DFT results

We ran LAK on r2SCAN geometries on an O atom (bonded to 1 In and 2 Ga; 2.55 Å from the defect) at an O vacancy holding one H (charge -1; as H on metal; the missing O was bonded to 3 In and 1 Ga; nearest metals In at 1.6 Å, In at 1.8 Å, In at 2.2 Å, Zn at 3.5 Å and Ga at 3.6 Å) in non-crystalline InGaZnO₄ (remark: such values missed their lab check; a learned potential made the glass; metals trap two of the electrons, and in HSE06 such forms are almost never as stable as charge +1; the sign means little, as η is near 1) and found that its quadrupole coupling C_Q of ¹⁷O is 4.41 MHz. When an O atom (bonded to 3 Ga at 1.87 to 1.92 Å) in non-crystalline Ga₂O₃ (sample 4, generated by quenching, no defect introduced) is calculated with r2SCAN with semicore states (remark: such values missed their lab check; a learned potential made the glass), the quadrupole coupling C_Q of ¹⁷O is 5.19 MHz. We ran LAK on r2SCAN geometries on an O atom (bonded to 3 In; to 3 In and 1 Zn without the defect; 3.50 Å from the defect) at interstitial H (charge -1; as a hydroxyl; nearest metals In at 2.3 Å, Zn at 2.4 Å, In at 2.6 Å, In at 2.7 Å and In at 3.4 Å) in amorphous In-Ga-Zn oxide (In:Ga:Zn = 4:1:1) (remark: such values missed their lab check; a learned potential made the glass; it may ionize in a larger cell; metals trap two of the electrons, and in HSE06 such forms are almost never as stable as charge +1; includes a lasting rearrangement of the glass) and found that its quadrupole coupling C_Q of ¹⁷O is 4.02 MHz. When an O atom (bonded to 3 In and 1 Zn; to 2 In and 1 Zn without the defect; 2.97 Å from the defect) at an O vacancy holding one H (charge -1; as H on metal; the missing O was bonded to 3 In; nearest metals In at 1.5 Å, In at 2.1 Å, In at 2.4 Å, Zn at 2.4 Å and In at 3.6 Å) in indium zinc oxide (amorphous, 2 In per 1 Zn) is calculated with LAK on r2SCAN geometries (remark: such values missed their lab check; a learned potential made the glass; it may ionize in a larger cell; metals trap two of the electrons, and in HSE06 such forms are almost never as stable as charge +1; includes a lasting rearrangement of the glass), the quadrupole coupling C_Q of ¹⁷O is -1.50 MHz. We ran LAK on r2SCAN geometries on an O atom (bonded to 2 In, 1 Ga and 1 Zn; 2.70 Å from the defect) at interstitial H (charge -1; as H on metal; nearest metals Ga at 1.7 Å, Zn at 1.7 Å, In at 3.0 Å, Ga at 3.0 Å and In at 3.2 Å) in In-Ga-Zn oxide (amorphous, 2:2:1 metal atomic ratio) (remark: such values missed their lab check; a learned potential made the glass; usually not the lowest form at this charge; includes a lasting rearrangement of the glass; the sign means little, as η is near 1) and found that its quadrupole coupling C_Q of ¹⁷O is 1.60 MHz. We ran LAK on r2SCAN geometries on an O atom (bonded to 1 In and 2 Ga; to 1 In and 3 Ga without the defect; 3.40 Å from the defect) at interstitial H (charge -1; as a hydroxyl; nearest metals Ga at 2.3 Å, Ga at 2.6 Å, Ga at 2.7 Å, In at 2.8 Å and Ga at 3.1 Å) in amorphous In-Ga oxide (In:Ga = 1:2) (remark: such values missed their lab check; a learned potential made the glass; metals trap two of the electrons, and in HSE06 such forms are almost never as stable as charge +1; includes a lasting rearrangement of the glass) and found that its quadrupole coupling C_Q of ¹⁷O is 4.60 MHz. When an O atom (bonded to 4 In at 2.06 to 2.52 Å) in non-crystalline In₂O₃ (sample 4, generated by quenching, no defect introduced) is calculated with r2SCAN with semicore states (remark: such values missed their lab check; a learned potential made the glass; the sign means little, as η is near 1), the quadrupole coupling C_Q of ¹⁷O is 3.37 MHz. When an O atom (bonded to 2 In and 1 Ga at 1.92 to 2.11 Å) in indium gallium oxide (amorphous, 3 In per 1 Ga) (sample 1, generated by quenching, no defect introduced) is calculated with r²SCAN (remark: such values missed their lab check; a learned potential made the glass), the quadrupole coupling C_Q of ¹⁷O is 6.25 MHz and the field-gradient asymmetry η is 0.28. When an O atom (bonded to 1 In and 2 Ga at 1.82 to 2.09 Å) in In-Ga-Zn oxide (amorphous, 1:3:2 metal atomic ratio) (sample 5, generated by quenching, no defect introduced) is calculated with HSE06 on r2SCAN geometries (remark: such values missed their lab check; a learned potential made the glass), the quadrupole coupling C_Q of ¹⁷O is 6.30 MHz. When an O atom (bonded to 2 In and 2 Zn; 3.43 Å from the defect) at interstitial H (charge -1; as a hydroxyl; nearest metals Zn at 2.7 Å, In at 2.8 Å, In at 2.8 Å, In at 2.8 Å and Zn at 2.9 Å) in In-Ga-Zn oxide (amorphous, 5:1:3 metal atomic ratio) is calculated with LAK on r2SCAN geometries (remark: such values missed their lab check; a learned potential made the glass; it may ionize in a larger cell; metals trap two of the electrons, and in HSE06 such forms are almost never as stable as charge +1; includes a lasting rearrangement of the glass; the sign means little, as η is near 1), the quadrupole coupling C_Q of ¹⁷O is -1.97 MHz. We ran HSE06 on r2SCAN geometries on an O atom (bonded to 1 In and 3 Ga at 1.84 to 2.52 Å) in In-Ga-Zn oxide (amorphous, 1:2:1 metal atomic ratio) (sample 2, generated by quenching, no defect introduced) (remark: such values missed their lab check; a learned potential made the glass) and found that its quadrupole coupling C_Q of ¹⁷O is 4.14 MHz. When an O atom (bonded to 2 Ga and 1 Zn; 2.96 Å from the defect) at an O vacancy holding one H (charge -1; as H on metal; the missing O was bonded to 3 Ga; nearest metals Ga at 1.9 Å, Ga at 1.9 Å, Ga at 2.3 Å, Zn at 3.2 Å and Ga at 3.3 Å) in gallium zinc oxide (amorphous, 2 Ga per 1 Zn) is calculated with LAK on r2SCAN geometries (remark: such values missed their lab check; a learned potential made the glass; metals trap two of the electrons, and in HSE06 such forms are almost never as stable as charge +1), the quadrupole coupling C_Q of ¹⁷O is 5.59 MHz. We ran r²SCAN on an O atom (bonded to 2 In and 1 Ga; 3.71 Å from the defect) at an O vacancy (charge 0; the missing O was bonded to 3 In; nearest metals In at 1.7 Å, In at 1.9 Å, In at 2.6 Å, Ga at 3.4 Å and Ga at 3.5 Å) in indium gallium oxide (amorphous, 1 In per 1 Ga) (remark: such values missed their lab check; a learned potential made the glass) and found that its quadrupole coupling C_Q of ¹⁷O is 3.66 MHz and its field-gradient asymmetry η is 0.68. When an O atom (bonded to 3 In and 1 Zn; 2.90 Å from the defect) at an O vacancy holding one H (charge +1; as H on metal; the missing O was bonded to 1 In, 1 Ga and 2 Zn; nearest metals Zn at 1.8 Å, Zn at 2.1 Å, In at 2.5 Å, Ga at 2.9 Å and Zn at 3.4 Å) in amorphous In-Ga-Zn oxide (In:Ga:Zn = 4:2:3) is calculated with HSE06 on r2SCAN geometries (remark: such values missed their lab check; a learned potential made the glass), the quadrupole coupling C_Q of ¹⁷O is 3.26 MHz. When an O atom (bonded to 2 In and 1 Ga; 2.83 Å from the defect) (the higher in coupling of 2 such) at an O vacancy (charge 0; the missing O was bonded to 3 In and 1 Ga; nearest metals In at 1.7 Å, In at 2.0 Å, Ga at 2.2 Å, In at 2.7 Å and Ga at 3.3 Å) in amorphous In-Ga oxide (In:Ga = 2:1) is calculated with HSE06 on r2SCAN geometries (remark: such values missed their lab check; a learned potential made the glass; includes a lasting rearrangement of the glass), the quadrupole coupling C_Q of ¹⁷O is 5.59 MHz. When an O atom (bonded to 3 In; 3.07 Å from the defect) at an O vacancy holding one H (charge +1; as H on metal; the missing O was bonded to 3 In; nearest metals In at 2.1 Å, In at 2.2 Å, In at 2.3 Å, In at 3.5 Å and In at 3.8 Å) in In-Ga-Zn oxide (amorphous, 10:1:1 metal atomic ratio) is calculated with HSE06 on r2SCAN geometries (remark: such values missed their lab check; a learned potential made the glass), the quadrupole coupling C_Q of ¹⁷O is 6.60 MHz.